DFT results

* (0001)-oriented β-phase Si$_{3}$N$_{4}$ with surface densities of 6.0 F/nm² and 6.0 NH/nm², onto which 2.7 HF/nm² have then adsorbed, cell area 1.50 nm²: r2SCAN+rVV10 (remark: a rebuilt layer, which a real surface needn't reach; from a provisional projection) average H–N ICOHP of added H bonded to 1 N -8.78 eV, ICOBI-derived mean bond order of H–N bonds formed by added H having 1 N in the first coordination shell 0.80